LAK run on KLaZr2O6 in Amm2 (remark: doubtful: it includes the strain energy of another functional's geometry) finished: ΔHf = -3.56 eV per atom
DFT (r2SCAN) run on CsInS2 in I4/mcm finished: ΔHf = -1.15 eV per atom
DFT-PBE run on Dy3Co11B4 in P6/mmm finished: ΔHf = -0.37 eV per atom
DFT-PBEsol run on Re2MoS5Se, sheet (remark: doubtful: it includes the strain energy of another functional's geometry) finished: ΔHf = -0.55 eV per atom
PET-OMAD-S (machine-learned potential) run on Pt2Sb3 in P63/mmc finished: ΔHf = -0.33 eV per atom
DFT (r2SCAN) run on TaPtTe4 in P2/m (remark: doubtful: it includes the strain energy of another functional's geometry) finished: ΔHf = -0.29 eV per atom
PET-OMat-S (machine-learned potential) run on GeBiSbSe4 in R3m (remark: doubtful: it relaxed to a cell whose proportions differ from the given one's by over 8%) finished: ΔHf = -0.04 eV per atom
DFT (r2SCAN) run on ordered Hf0.6Zr0.4N in Immm (remark: doubtful: it includes the strain energy of another functional's geometry) finished: ΔHf = -1.99 eV per atom
DFT-PBEsol run on ordered W0.75Mo0.25S3 in P4/mmm finished: ΔHf = -0.02 eV per atom
MS2 run on Sn3S2Se in P-3m1 (remark: doubtful: it includes the strain energy of another functional's geometry) finished: ΔHf = -0.38 eV per atom
DFT-PBE run on MgZnSe2 in P3m1, P3m1 order with 12% unlike pairs finished: ΔHf = -0.97 eV per atom
SevenNet-0 (machine-learned potential) run on TaSiC2 in P63mc (remark: doubtful: it relaxed to a cell whose proportions differ from the given one's by over 8%) finished: ΔHf = -0.15 eV per atom
DFT-PBEsol run on Pd12Sn3Sb in Pmm2 finished: ΔHf = -0.49 eV per atom
PET-OMat-S (machine-learned potential) run on Sb2Ge2Se2S3 in P3m1 (remark: doubtful: it includes the strain energy of another functional's geometry) finished: ΔHf = -0.22 eV per atom
vdW-DF-C09 run on GeHf2O6 in C222 finished: ΔHf = -2.77 eV per atom
DFT-PBEsol run on ordered Hf0.5Zr0.5B in P4/mmm finished: ΔHf = -0.41 eV per atom